First-principles data

When Mg14CuBi (space group No. 187) is calculated with r2SCAN, the nearest neighbours (Mg–Cu) is 3.01 Å, the nearest neighbours (Mg–Mg) is 3.03 Å and the nearest neighbours (Mg–Bi) is 3.15 Å.
When ThPd5Cu2 (space group No. 139) is calculated with r2SCAN, the calculated band gap with spin-orbit coupling is 0.00 eV.
When FrCrMo2O8 (space group P-3m1) is calculated with r2SCAN+U, the hole mass (in the ab plane) is 3.2 m_e.
When BaCaF4 (space group P4/mmm) is calculated with r2SCAN, the quadrupole coupling size (Ca) is 1.23 MHz, the highest NQR line (Ca) is 0.264 MHz, the field gradient Vzz (F) is 1.95 ×10²¹ V/m² and the field gradient's asymmetry (F) is 0.91.
When LaRuIrB2 (space group No. 119) is calculated with r2SCAN, the states at Fermi level with spin-orbit coupling is 0.21 per eV per atom and the cohesive energy with spin-orbit coupling is 6.43 eV/atom.
We ran r2SCAN on LiTaO3 (space group Cmcm) and found that its energy above hull is 51 meV/atom, its cohesive energy is 6.51 eV/atom, its density is 7.24 g/cm³ and its formation energy with spin-orbit coupling is -2.892 eV/atom. Experiment gives LiTaO3 (R3c) a density of 7.4564 g/cm³ (single crystal). Experiment gives LiTaO3 (hexagonal, R3c) a formation enthalpy of -1419.2 kJ/mol (298 K).
When BaSiS3 (space group No. 15) is calculated with r2SCAN+rVV10, the elastic constant (C46) is 0.1 GPa.
We ran r2SCAN+U on K2FeNp3O12 (space group P-1) and found that its mean Bader charge (K) is 0.92 e, its mean Bader charge (Fe) is 2.00 e, its mean Bader charge (Np) is 2.90 e and its mean Bader charge (O) is -1.04 e.